With DFT-r2SCAN, we obtain for the (001) surface of Sr2Cu3 in Cmcm (ending in Sr2Cu3 over Sr2Cu3) a work function of 2.83 eV.

With DFT-r2SCAN, we obtain for V<sub>P</sub><sup>×</sup> in Be<sub>2</sub>PN<sub>3</sub> in Cmc2<sub>1</sub>, #36 (μ_P at the P-rich limit) an E<sub>f</sub> of 8.87 eV.

With DFT-HSE06, we obtain for Co<sub>i</sub> in YCoO<sub>3</sub> in Pnma, #62 an E(1+/2+) - E<sub>VBM</sub> of 1.75 eV and an E<sub>CBM</sub> - E(1+/2+) of 1.42 eV.

Calculations on the (010) surface of CuSn2Sb3 in Cc (ending in Sb over CuSnSb) with r2SCAN+rVV10 yield a Δz of surface Sb (positive away from the slab center) of 0.06 Å.

With DFT-r2SCAN, we obtain for the (110) surface of CePdGa3 in Cmcm (ending in Ga over 2 Ga) a Δz of surface Ga (positive away from the slab center) of -0.06 Å.

With r2SCAN with HSE06 band edges, we obtain for Si<sub>i</sub> in Cu<sub>2</sub>SiSe<sub>3</sub> in Cc, #9 (remark: further charges may be stable) a number of singly occupied orbitals in the +2 charge state of 0.00, a number of singly occupied orbitals in the 0 charge state of 0.00 and a number of singly occupied orbitals in the -1 charge state of 1.

Calculations on the ordered Ba<sub>0.25</sub>Sr<sub>0.75</sub>ZrO<sub>3</sub>(010) surface in Pm, #6 (top layer BaSrO<sub>2</sub>, then O, from the bulk band edges) with DFT-HSE06 yield an electron affinity (EA) of -0.38 eV.

Calculations on V<sub>O</sub> in C<sub>22</sub>H<sub>24</sub>N<sub>4</sub>O<sub>4</sub>Zn in P-1, #2 (Wyckoff 2i, at 0.12 0.82 0.14 in direct coordinates) with r2SCAN+rVV10 with HSE06 band edges (remark: further charges may be stable) yield an E(0/2+) - E<sub>VBM</sub> of 0.60 eV and an E<sub>CBM</sub> - E(0/2+) of 2.26 eV.